DFT results

Formula; Symmetry; Functional; Remark; Result
Gd15PbO24; P1; r²SCAN; the magnetic order is undecided; magnetisation μ0M 0.39 T
TcMo16Zn6LiO56; P1; r²SCAN; -; "magnetisation μ0M 0.00 T; magnetic energy difference ΔE = E_other − EFM (lowest-energy other order) -2.5 meV per magnetic atom"
MnRe7B16; Pmma; r²SCAN; the magnetic order is undecided; "magnetisation μ0M 0.00 T; absolute value of the spin polarization at EF 1 %"
Mo15CdMg8O32; Cm; r²SCAN+U; -; "magnetisation μ0M 0.00 T; magnetic energy difference ΔE = E_other − EFM (lowest-energy other order) -197 meV per magnetic atom"
Bi7RuO32N8; P2; r²SCAN+rVV10; -; "magnetisation μ0M 0.00 T; magnetic energy difference ΔE = E_other − EFM (lowest-energy other order) -2 meV per magnetic atom"
Mn5Y6CaO18; P21; r²SCAN+U; -; "magnetisation μ0M 0.63 T; magnetic energy difference ΔE = E_other − EFM (lowest-energy other order) 5 meV per magnetic atom"
Y18MnMo5O36; P-3; r²SCAN+U; the magnetic order is undecided; "magnetisation μ0M 0.04 T; magnetic energy difference ΔE = E_other − EFM (lowest-energy other order) 0.0 meV per magnetic atom"
PtNi5N2; Cmmm; r²SCAN; the magnetic order is undecided; "magnetisation μ0M 0.08 T; absolute value of the spin polarization at EF 11 %; magnetic energy difference ΔE = E_other − EFM (lowest-energy other order) 1 meV per magnetic atom"
Cs2NiPd29S4; P1; r²SCAN; the magnetic order is undecided; "magnetisation μ0M 0.12 T; absolute value of the spin polarization at EF 21 %"
C14 ZrAl2; P63/mmc; OFR2; -; "magnetisation μ0M 0.00 T; absolute value of the spin polarization at EF 0.00 %"
CeCa2LiSeS3; Pnma; r²SCAN; the magnetic order is undecided; magnetisation μ0M 0.00 T
VTaO4; I41md; r²SCAN; -; "magnetisation μ0M 0.35 T; magnetic energy difference ΔE = E_other − EFM (lowest-energy other order) 10 meV per magnetic atom"
Sc4Ti9C11; C2/m; r²SCAN; -; "magnetisation μ0M 0.04 T; absolute value of the spin polarization at EF 32 %"
Nb3CsO6; R-3; r²SCAN; -; magnetisation μ0M 0.00 T
NiVO3; Cmcm; r²SCAN; -; "magnetisation μ0M 0.00 T; magnetic energy difference ΔE = E_other − EFM (lowest-energy other order) -22 meV per magnetic atom"
V12BeCa3O32; P1; HSE; the magnetic order is undecided; "magnetisation μ0M 0.07 T; magnetic energy difference ΔE = E_other − EFM (lowest-energy other order) 0.0 meV per magnetic atom"